Simulation summary

Y2Pt3InGa4 (P-4m2) by r2SCAN -> real part of the dielectric function at 633 nm -3.7, Im(ε) at 633 nm 14
Pt9CuSn2 (P4/mmm) by r2SCAN -> orbital-resolved DOS at EF for Pt 5d (eV⁻¹ per Pt atom) 0.82, orbital-resolved DOS at EF for Cu 3d (eV⁻¹ per Cu atom) 0.50, orbital-resolved DOS at EF for Sn 5s (eV⁻¹ per Sn atom) 0.15, orbital-resolved DOS at EF for Sn 5p (eV⁻¹ per Sn atom) 0.14
Zr6As2S (C2/m) by r2SCAN -> worst-axis ρ0λ 30.2 ×10⁻¹⁶ Ω m²
Ta6Fe5Co (Immm) by r2SCAN -> mean atomic volume 14.4 Å³/atom
Y2Fe2Si2C (C2/m) by r2SCAN (remark: With all its spins parallel, the crystal lies 48 meV per spin above this order in r2SCAN, which is far less than in the model. So its spins don't follow the model, and none of these values can be relied on) -> mean local plus induced spin moment per Fe atom 1.38 μ_B
Yb2Pt2Pb (P4/mbm) by r2SCAN -> reflectivity at 450 nm 55 %, reflectivity at 550 nm 54 %, reflectivity at 633 nm 56 %, reflectivity at 650 nm 57 %
Ba2V(BO3)2 (C2/m) by r2SCAN+U -> net magnetic moment μ 0.00 Bohr magnetons per atom
AgP3O8 (C2/m) by r2SCAN -> [10−1] hole mass 7.6 m₀, m*h,b 14 m₀, [101] hole mass 17 m₀
Zr4AlGe (I422) by r2SCAN -> interband imaginary permittivity ε″ at 0.5 eV 76, interband imaginary permittivity ε″ at 0.75 eV 42, interband imaginary permittivity ε″ at 1 eV 33, interband imaginary permittivity ε″ at 1.25 eV 22, interband imaginary permittivity ε″ at 1.5 eV 18, interband imaginary permittivity ε″ at 2 eV 17
Ba3Rh2Sn3 (Cmcm) by r2SCAN -> reflectivity at 450 nm 42 %, reflectivity at 550 nm 43 %, reflectivity at 633 nm 49 %, reflectivity at 650 nm 49 %
CrMnFeAl (R3m) by r2SCAN -> real part of the dielectric function at 633 nm 6.3, Im(ε) at 633 nm 26
Sr2Cu2CoAlO7 (Ima2) by r2SCAN+U -> average QTAIM charge of Sr 1.61 e, average QTAIM charge of Cu 1.11 e, average QTAIM charge of Co 1.55 e, average QTAIM charge of Al 2.56 e, average QTAIM charge of O -1.37 e
Ca2CeS4 (Pbam) by r2SCAN -> m*h,b 1.5 m₀, effective mass of holes in the a direction 1.8 m₀, hole effective mass along the c axis 2.4 m₀
BaTe3O8 (C2/c) by r2SCAN -> enthalpy of formation -1.51 eV per atom
K2Ni2NpS4 (C2/m) by r2SCAN -> minimum nickel–sulfur bond distance d_min 2.31 Å, minimum neptunium–sulfur bond distance d_min 2.70 Å, minimum potassium–sulfur bond distance d_min 3.20 Å
MgHgS2 (P3m1) by r2SCAN shifted to the HSE06 gap -> theoretical E_onset − Eg 0.05 eV, direct absorption edge (α = 10 μm⁻¹) 3.04 eV, absorption coefficient at 589 nm from direct transitions 3.9 per μm, ideal solar cell efficiency for a 0.5 μm thick absorber with direct absorption only 25.6 %
CrFe4Rh5 (P4/mmm) by r2SCAN (remark: metallic, and in good metals electrons carry most of the heat) -> ratio of bulk to shear moduli (K/G) 2.17, longitudinal elastic wave velocity (vl) 5.87 km/s, shear-wave speed cs 3.14 km/s, Debye velocity 3.50 km/s, TD 438 K, minimum lattice contribution to the thermal conductivity 1.2 W m-1 K-1
Ba8Ag2Ga (Cm) by r2SCAN -> average QTAIM charge of Ba 0.69 e, average QTAIM charge of Ag -1.73 e, average QTAIM charge of Ga -2.09 e
KAu(IO3)4 (P1) by r2SCAN -> electron effective mass at 3° from the c axis 3.8 m₀, electron effective mass at 12° from the normal to the ac plane 6.5 m₀, conduction-band effective mass at 12° from the a axis 38 m₀
SrAu4As2 (P42/mnm) by r2SCAN -> average QTAIM charge of Sr 1.47 e, average QTAIM charge of Au -0.26 e, average QTAIM charge of As -0.22 e
CuSc6Se3S2 (C2/m) by r2SCAN -> L* 66, CIE 1976 a* coordinate 7, CIE 1976 b* coordinate 9, chroma C* 12
Cs2RbCrOF5 (Fmm2) by HSE06 -> theoretical band gap 2.48 eV
Tl2Sn2S5 (C2/c) by r2SCAN+rVV10 -> shear modulus 15.3 GPa, elastic modulus (E) 40.0 GPa, ν 0.31, density 5.73 g/cm3, modulus of hydrostatic compression 33.7 GPa, AU 0.68; vs lab value: density = 5.73 g/cm³ (monoclinic, calculated from lattice parameters, X-ray)
Rh2NiSb (I4/mmm) by r2SCAN -> mean Bader basin volume V_Bader of Rh 15.5 Å³, mean Bader basin volume V_Bader of Ni 10.9 Å³, mean Bader basin volume V_Bader of Sb 15.7 Å³
Lu3Ni5O12 (Ia-3d) by r2SCAN+U shifted to the HSE06 gap -> absorption coefficient at 589 nm from direct transitions 12 per μm, ideal solar cell efficiency for a 0.5 μm thick absorber with direct absorption only 23.4 %
Ca2Pd6SiB (R-3m) by r2SCAN -> real part of the dielectric function at 633 nm 2.5, Im(ε) at 633 nm 19
Ba2AuSn2 (C2/m) by r2SCAN -> bare Drude plasma energy 1.97 eV, unscreened plasma energy (minimum over polarisation directions) 1.29 eV, lowest bulk plasmon energy 10.16 eV, solar absorptance αs (opaque) 56 %, daylight transmission at 10 nm thickness 30 %, width of the energy range where the principal components of Re ε differ in sign 0.02 eV
TaMnNi4 (F-43m) by r2SCAN -> incompressibility 217 GPa
Y3Zr7Ir4 (C2/m) by r2SCAN -> density of states at the Fermi level 0.85 per eV per atom
Ba2InRhO6 (Fm-3m) by r2SCAN -> interband imaginary permittivity ε″ at 3 eV 2.1, interband imaginary permittivity ε″ at 5 eV 4.7
rutile MnF2 (P42/mnm) by r2SCAN+U -> me* (∥ ab) 0.54 m₀, electron effective mass along [001] 0.51 m₀
HfTi2Ga2 (P4/mbm) by r2SCAN -> worst-axis ρ0λ 30.9 ×10⁻¹⁶ Ω m²